{"formula": "InAl6P7", "sg": "R3m", "case": "-1% uniaxial strain along [11-20]", "xc": "r²SCAN", "harmonic average of the effective mass of holes over crystal directions [mₑ]": 0.421, "E(ε) − E(0) [meV per atom]": 0.876, "uniaxial stress (tension positive) [GPa]": -1.322}
{"formula": "ordered Zr0.75Ti0.25S2", "sg": "P-43m, No. 215", "xc": "GGA-PBEsol", "remark": "doubtful", "harmonic average of the effective mass of holes over crystal directions [mₑ]": 0.900}
{"formula": "SrMgSn2O6", "sg": "R3, No. 146", "case": "in the unit cell of MgCdSn2O6", "xc": "mBJ", "remark": "doubtful", "harmonic average of the effective mass of holes over crystal directions [mₑ]": 3.453}
{"formula": "C6HF2N3O6", "sg": "C2, No. 5", "xc": "r2SCAN+rVV10", "harmonic average of the effective mass of holes over crystal directions [mₑ]": 3.413}
{"formula": "KTlI2", "sg": "R-3m, No. 166", "case": "external pressure of 4 GPa", "xc": "vdW-DF-cx", "harmonic average of the effective mass of holes over crystal directions [mₑ]": 0.608}
{"formula": "Rb2HCl", "sg": "P4/mmm, No. 123", "xc": "r²SCAN", "harmonic average of the effective mass of holes over crystal directions [mₑ]": 1.639, "arithmetic mean of the Voigt and Reuss shear moduli [GPa]": 8.40, "Hill Young's modulus EH [GPa]": 21.24, "elastic constant C11 [GPa]": 25.64, "elastic constant C12 [GPa]": 14.76}
{"formula": "Cd3HgS3Se", "sg": "Amm2, No. 38", "xc": "v2-sregTM", "harmonic average of the effective mass of holes over crystal directions [mₑ]": 0.256}
{"formula": "Na2LiSbTe4", "sg": "I-4", "xc": "GGA-PBEsol", "remark": "doubtful: the gap is so narrow that the bands may be inverted", "harmonic average of the effective mass of holes over crystal directions [mₑ]": 0.641}
{"formula": "CH3N3O2S", "sg": "P-1, No. 2", "xc": "TM", "remark": "doubtful", "harmonic average of the effective mass of holes over crystal directions [mₑ]": 4.572}
{"formula": "Sr2MgH6", "sg": "P-3m1, No. 164", "case": "[11-20] axis strained uniaxially by +1%", "xc": "GGA-PBEsol", "harmonic average of the effective mass of holes over crystal directions [mₑ]": 0.456, "E(ε) − E(0) [meV per atom]": 0.282, "uniaxial stress (tension positive) [GPa]": 0.895}
{"formula": "C10H12N2O4", "sg": "P-1, No. 2", "xc": "r2SCAN+D3(BJ)", "harmonic average of the effective mass of holes over crystal directions [mₑ]": 1.892}
{"formula": "ordered In0.25Ga0.75S", "sg": "R3m, No. 160", "case": "external pressure of 2 GPa", "xc": "r2SCAN+D3(BJ)", "harmonic average of the effective mass of holes over crystal directions [mₑ]": 0.387}
{"formula": "AlBNP", "sg": "C2/m", "xc": "r2SCAN+rVV10", "harmonic average of the effective mass of holes over crystal directions [mₑ]": 0.710}
{"formula": "C2H4N2Se2", "sg": "P21/c, No. 14", "case": "in the unit cell of C2H4N2S2", "xc": "r2SCAN+D3(BJ)", "remark": "doubtful", "harmonic average of the effective mass of holes over crystal directions [mₑ]": 1.831}
{"formula": "InGaS3", "sg": "P63/mmc", "xc": "r²SCAN", "remark": "doubtful", "harmonic average of the effective mass of holes over crystal directions [mₑ]": 0.122}
{"formula": "BaSr2CaS4", "sg": "Cmmm, No. 65", "case": "-3% biaxial strain parallel to (001), zero out-of-plane strain", "xc": "PBEsol+D3", "harmonic average of the effective mass of holes over crystal directions [mₑ]": 0.459, "E(ε) − E(0) [meV per atom]": 20.92, "average in-plane normal stress (+ tensile, − compressive) [GPa]": -4.563}
{"formula": "Sr2AuO2I", "sg": "R-3m, No. 166", "xc": "MGGAC", "remark": "doubtful", "harmonic average of the effective mass of holes over crystal directions [mₑ]": 6.818}
{"formula": "h-WO3", "sg": "P6/mmm, No. 191", "case": "+1% equibiaxial strain in (11-20)", "xc": "LDA", "remark": "doubtful", "harmonic average of the effective mass of holes over crystal directions [mₑ]": 1.752}
{"formula": "AgBiTe", "sg": "C2/c, No. 15", "xc": "r²SCAN", "remark": "doubtful: the gap is so narrow that the bands may be inverted", "harmonic average of the effective mass of holes over crystal directions [mₑ]": 0.529}
{"formula": "C6N4", "sg": "P21/c, No. 14", "case": "-0.8% equibiaxial strain in (010)", "xc": "MVS", "remark": "doubtful", "harmonic average of the effective mass of holes over crystal directions [mₑ]": 2.018}
{"formula": "ordered GaP0.875Sb0.125", "sg": "I-42m, No. 121", "case": "+0.8% equibiaxial strain in (001)", "xc": "GGA-PBEsol", "harmonic average of the effective mass of holes over crystal directions [mₑ]": 0.181, "E(ε) − E(0) [meV per atom]": 0.973, "average in-plane normal stress (+ tensile, − compressive) [GPa]": 1.010}
{"formula": "Al6AsSb5", "sg": "Pmm2", "xc": "r²SCAN", "harmonic average of the effective mass of holes over crystal directions [mₑ]": 0.293, "arithmetic mean of the Voigt and Reuss shear moduli [GPa]": 34.11, "Hill Young's modulus EH [GPa]": 85.68, "Poisson's ratio (Voigt–Reuss–Hill average)": 0.256, "calculated Vickers hardness (empirical relation) [GPa]": 5.151}
{"formula": "Zn2ScAl3O8", "sg": "Cm, No. 8", "xc": "GGA-PBEsol", "remark": "doubtful", "harmonic average of the effective mass of holes over crystal directions [mₑ]": 2.024}
{"formula": "monoclinic ZrO2", "sg": "P21/c, No. 14", "case": "[100], [010] shear strain component = +6.75%", "xc": "HLE17", "remark": "doubtful", "harmonic average of the effective mass of holes over crystal directions [mₑ]": 2.503}